When Mg2GaGe2P5 in C2221, #20 is calculated with derived from HSE06, and from the study of doping limits (r2SCAN, against HSE06's band edges), the energy span from the hole-doping limit to the electron-doping limit is 0.49 eV.
When Ti11RuO24 in C222 is calculated with r2SCAN+U (remark: the magnetic order is undecided), the magnetic moment is 0.06 Bohr magnetons per atom.
When Ba(O2)2 in R-3m, #166 is calculated with r2SCAN+rVV10, the magnetic moment is 0.40 Bohr magnetons per atom.
When Ni4V9O27 in P-1, #2 is calculated with r2SCAN+U (remark: the magnetic order is undecided), the highest magnetic moment on any atom is 1.66 Bohr magnetons, the magnetization is 0.19 T and the energy change from FM to the most stable non-FM ordering is 0.0 meV per magnetic atom.
We ran r2SCAN on the (10-1) surface of ZrAsP in C2/m and found that its surface energy is 0.72 J m-2.
When Li6LuN3 in R-3m is calculated with HSE06, the heat of formation is -0.61 eV/atom.
We ran r2SCAN+rVV10 on chalcopyrite MgSiAs2 in I-42d and found that its B_0 is 67 GPa.
We ran r2SCAN on CoAlO3 in R3c, #161 and found that its volume is 8.5 Å³/atom.
When CaY4GaS4(001) surface in I4/m, #87 is calculated with RPBE, the E_ads(N) from RPBE is -0.77 eV.
We ran r2SCAN+rVV10 on YBiS3 in Pnma, #62 and found that its heat of formation is -1.44 eV/atom.
We ran HSE06 on AsS3 in P321, #150 and found that its theoretical minimum direct band gap is 3.29 eV.
We ran a learned potential, on a structure that the potential relaxed and DFT didn't on Sc6Ni8Pt8Si7 in Fm-3m, #225 and found that its MLIP-relaxed volume (no DFT relaxation) is 14.22 Å³/atom, its E_f (MLIP energy and geometry, not DFT-relaxed) is -0.898 eV/atom and its ML-potential decomposition energy (negative if stable, structure relaxed by the potential and not by DFT) is 56 meV atom⁻¹.
We ran r2SCAN+U on WO3 in Pmn21, #31 and found that its G is 63 GPa and its elastic modulus (E) is 163 GPa.
When TaMoC2 in P63/mmc, #194 is calculated with r2SCAN, the volume is 10.7 Å³/atom.
We ran DD-RSH-CAM with spin-orbit coupling on Sr2Si2H7 in P-3, #147 and found that its theoretical E_gap is 1.98 eV.
When Cr3Mo2O12 in Pbcn is calculated with r2SCAN, the highest magnetic moment on any atom is 2.31 Bohr magnetons, the magnetization is 0.00 T and the energy change from FM to the most stable non-FM ordering is -18 meV per magnetic atom.
We ran r2SCAN+rVV10 on B3ON2F in Pnma, #62 and found that its G is 36 GPa and its elastic modulus (E) is 91 GPa.
When Os3Ir2B in P-6m2, #187 is calculated with r2SCAN, the volume is 12.9 Å³/atom.
We ran RPBE on the (110) surface of B2 YIr in Pm-3m (slab: large) and found that its adsorption energy of CO calculated with the RPBE functional is -2.06 eV.
We ran r2SCAN on RuPSe in P21/c, #14 and found that its magnetic moment is 0.00 Bohr magnetons per atom.
We ran r2SCAN+rVV10 on NdAsSe in Pnma, #62 (remark: 4f moments left out) and found that its magnetic moment is 0.00 Bohr magnetons per atom.
When Y3Pd7Si9 in C2, #5 is calculated with r2SCAN, the crystal density is 6.26 g/cm^3, the E_coh is 5.10 eV/atom and the total density of states (TDOS) at E_F is 0.414 per eV per atom.
When NaNbN2 in R-3m, #166 is calculated with r2SCAN, the crystal density is 5.02 g/cm^3, the energy relative to competing phases is 12 meV atom⁻¹ and the E_coh is 5.26 eV/atom.
When Zn2TeS in Cm, #8 is calculated with r2SCAN, the G is 30 GPa and the elastic modulus (E) is 77 GPa.
We ran r2SCAN on Sr12PbBi5PtSc5O36(110) surface in P1, #1 (remark: may be polar) and found that its surface energy is 1.19 J m-2.
When hexagonal MnFeP in P-62m is calculated with r2SCAN, the heat of formation is -0.54 eV/atom.
When BaPaReN4 in P4/nmm, #129 is calculated with r2SCAN+rVV10, the heat of formation is -1.17 eV/atom.
When the (001) surface of HfTi4N5 in I4/mmm is calculated with r2SCAN, the surface energy is 1.42 J m-2.
We ran r2SCAN on Fe3ZnC(02-21) surface in R-3m, #166 and found that its surface energy is 2.40 J m-2.
When InClF2 in Cmcm is calculated with r2SCAN+rVV10, the crystal density is 3.76 g/cm^3, the energy relative to competing phases is 96 meV atom⁻¹ and the E_coh is 3.69 eV/atom.
When Ag5V2O8 in P-4, #81 is calculated with r2SCAN, the B_0 is 48 GPa.
We ran r2SCAN+rVV10 on HgTe7 in P3121, #152 and found that its B_0 is 23 GPa.